First-principles data

rev-vdW-DF2 run on elementary step CF3* + * → CF2* + F* on Ir(100) finished: length of the breaking F-C bond in the transition state = 1.82 Å, rigid-slab imaginary frequency at the first-order saddle point, given as a positive number = 276 cm⁻¹, net atomic Bader charges summed over the adsorbate in the transition state = -0.46 e, change in forward activation energy on including zero-point energy = -0.04 eV